First-principles data

When a neutral Nb-on-Al antisite defect in Al1 Nb8 (Fmmm) (cell size N$_{atoms}$ = 36) is calculated with r2SCAN meta-GGA, the mean outward shift of the defect site's first shell of neighbours is 0.014 Å and the largest shift of a host atom is 0.067 Å.

We ran r2SCAN+rVV10 on a (101) slab of B1 Mg2 Pd2 Pt4 (I4/mmm) (9.3 Å thick) and found that its surface energy is 2.00 J/m2.

When Se3 Y2 (C2/c) is calculated with GGA-PBEsol, the hole mass (harmonic mean over directions) is 0.385 m_e, the shear modulus (Hill average) is 28.65 GPa, the Young's modulus (Hill average) is 71.60 GPa, the Poisson's ratio (Hill average) is 0.250 and the longitudinal speed of sound in a polycrystal is 4.155 km/s.

When Hf2NbMn3 (P4/mmm) is calculated with revTPSS, the density of states within about 0.4 eV of the Fermi level is 0.888 states/eV per atom, the spin polarisation near the Fermi level is -35.85 % and the largest spin moment on one atom is 1.654 μB.

We ran r2SCAN meta-GGA on a neutral Ti-on-Ta antisite defect in C1 Ta1 Ti1 (P3m1) (cell size N$_{atoms}$ = 27) and found that its density of states within about 0.4 eV of the Fermi level is 0.710 states/eV per atom.

When a neutral C interstitial in CaCu7O12 (Im-3) (40-atom cell, from the pure elements) is calculated with PET-OMAD-S (machine-learned potential), the defect formation energy is -0.85 eV.

When CoNi3Pt4Se16 (P1) is calculated with GGA-PBEsol, the density of states within about 0.4 eV of the Fermi level is 0.373 states/eV per atom.

When a (110) slab of Cu1 Hf1 Sc1 (I4mm) (6.7 Å thick) is calculated with PET-MAD-S 1.6 (machine-learned potential), the surface energy is 1.60 J/m2.